Simulation summary

In₃Te₂ in R-3m by r2SCAN → r2SCAN resistivity of a square wire of width 8 nm at room temperature 47.5 μΩ-cm
Zr₂Ta₂C₃ in R-3m by r2SCAN → r2SCAN resistivity of a square wire of width 8 nm at room temperature 42.1 μΩ-cm
Y₃As₂Se in Immm by r2SCAN → r2SCAN resistivity of a square wire of width 8 nm at room temperature 32.9 μΩ-cm
In₂S in P-3m1 by r2SCAN → r2SCAN resistivity of a square wire of width 8 nm at room temperature 61.7 μΩ-cm
LaSnO in P4/nmm by r2SCAN → r2SCAN resistivity of a square wire of width 8 nm at room temperature 53.5 μΩ-cm
SrPd₂Zn₃ in P6/mmm by r2SCAN → r2SCAN resistivity of a square wire of width 8 nm at room temperature 14.1 μΩ-cm
CaCuAs₂ in Pnma by r2SCAN → r2SCAN resistivity of a square wire of width 8 nm at room temperature 56.4 μΩ-cm
Cu3GeSe4 in I-42m by r2SCAN → r2SCAN resistivity of a square wire of width 8 nm at room temperature 59.4 μΩ-cm